SnSi4C5 [R3m]; LDA; formation energy 0.1 eV/atom
Ir3 La1 Si2 [No. 191]; PBEsol; formation energy -1.0 eV/atom
BaSrH4 [P4/mmm]; PBEsol; formation energy -0.5 eV/atom
BiAlO3 [R3m]; PBE; formation energy -2.1 eV/atom
Cd1 Ga4 O8 Zn1 [No. 216]; TPSS; formation energy -1.8 eV/atom
Ge1 O8 Si1 Sn2 [No. 47]; PBEsol; formation energy -1.9 eV/atom
Nb1 O4 Ru1 [No. 65]; PBE; formation energy -1.8 eV/atom
Al3 As3 Ga1 In2 Sb3 [No. 8]; PBEsol; formation energy -0.2 eV/atom
SiGeO4 [Cmmm]; PBE; formation energy -2.0 eV/atom
GdRuNiSi2 [I-4m2]; PBE; formation energy -0.8 eV/atom
Al1 B1 Sb2 [No. 160]; PBE; formation energy 0.3 eV/atom
alpha-quartz SiO2 [P3221]; PBE (remark: doubtful: it includes the strain energy of another functional's geometry); formation energy -2.8 eV/atom [lab value: formation enthalpy = -3.1463 eV/atom (α-quartz, 298 K)]
Dy2 Mn1 O5 Sr1 [No. 127]; PBE+U; formation energy -3.2 eV/atom
Cu1 Fe1 O1 Se1 [No. 156]; PBEsol (remark: not the ground state; doubtful: it includes the strain energy of another functional's geometry); formation energy -0.4 eV/atom
Ge7 Si1 [No. 25]; PBE; formation energy 0.0 eV/atom
B1 Hf1 Ru1 [No. 189]; PBE (remark: doubtful: it includes the strain energy of another functional's geometry); formation energy -0.7 eV/atom
Mo1 Re1 S2 Se2 [No. 160]; MACE-MPA-0 (machine-learned potential) (remark: doubtful: it includes the strain energy of another functional's geometry); formation energy -0.5 eV/atom
ReTe2 (rhenium ditelluride) [No. 164]; PET-OMat-S (machine-learned potential) (remark: doubtful: it includes the strain energy of another functional's geometry); formation energy 0.3 eV/atom
Ga1 N2 Sc1 [No. 12]; PET-MAD-S 1.6+D3(BJ) (machine-learned potential); formation energy -1.3 eV/atom
In2 Se1 Te1 [No. 187]; PET-OMAD-S+D3(BJ) (machine-learned potential); formation energy -0.3 eV/atom
Ga5 P1 Sb4 [No. 160]; PBE; formation energy -0.2 eV/atom
Se2 Sn1 Sr1 Te1, 2D slab; optB86b-vdW (remark: doubtful: it includes the strain energy of another functional's geometry); formation energy -0.6 eV/atom
Ga6N3AsP2 [P31m]; LDA; formation energy -0.3 eV/atom
CoNi3B2 [Fmm2]; optB86b-vdW (remark: doubtful: it includes the strain energy of another functional's geometry); formation energy -0.3 eV/atom
Nb1 O6 Sr2 Ti1 [No. 123]; PBEsol; formation energy -3.1 eV/atom
Ag1 Co1 Y2 [No. 123]; LDA (remark: doubtful: it includes the strain energy of another functional's geometry); formation energy -0.3 eV/atom
Mo1 N3 W2 [No. 139]; PBE; formation energy -0.1 eV/atom
Hg1 Pb1 Te3 Zn1 [No. 156]; PBE+D3 (remark: doubtful: it includes the strain energy of another functional's geometry); formation energy -0.2 eV/atom
Ca1 Hf2 O6 Sr1 [No. 44]; SevenNet-l3i5 (machine-learned potential); formation energy -3.4 eV/atom
rock-salt niobium(IV) carbide [No. 225]; LAK (remark: doubtful: it includes the strain energy of another functional's geometry); formation energy -0.6 eV/atom [lab value: formation enthalpy = -140.7 kJ/mol (298 K)]
Ge3 Hf2 O10 [No. 12]; MACE-MPA-0 (machine-learned potential); formation energy -2.2 eV/atom
Ge1 Ir1 Pd1 Si1 [No. 31]; PBEsol; formation energy -0.6 eV/atom